DFT results

HSE06 run on plutonyl sulfate in C2/m, no. 12 finished: calculated band gap = 3.51 eV
r2SCAN+rVV10 run on HfPd2Hg2 in P4/nmm finished: density = 13.77 g/cm³, cohesive energy = 3.90 eV/atom, states at Fermi level = 0.331 per eV per atom
r²SCAN run on FeNi6Si in P4/mmm, no. 123, (111)-oriented surface finished: surface energy = 2.41 J/m2
r²SCAN run on Ti6V4Fe3Ir3Bi2 in I-4m2, no. 119 finished: bulk modulus = 125 GPa
r2SCAN+rVV10 run on cesium nitrate in Pnma, no. 62, (210)-oriented surface finished: surface energy = 0.29 J/m2
PBEsol run on LaTiN2 in P4/nmm, no. 129, (101)-oriented surface finished: work function = 2.50 eV
DD-RSH-CAM with spin-orbit coupling run on KBaZrTaO6 in F-43m, no. 216 finished: calculated excess of the least direct gap over the band gap by DD-RSH-CAM = 0.00 eV
r²SCAN run on Cs2PdSi5S12 in I4/mcm, no. 140 finished: formation energy = -0.93 eV/atom
r²SCAN run on Mn2SnO6 in Pbcn, (311) surface finished: surface energy = 1.43 J/m2
HSE06 run on Ga2(CN2)3 in R-3c, no. 167 finished: calculated least direct gap = 3.09 eV, calculated band gap with spin-orbit coupling = 3.06 eV
r²SCAN run on LaAlSi2 in P-3m1, no. 164, (01-11)-oriented surface finished: surface energy = 0.86 J/m2
r²SCAN run on Al3F11 in P21/c, no. 14 finished: density = 3.17 g/cm³, energy above competing phases = 11 meV/atom, cohesive energy = 4.76 eV/atom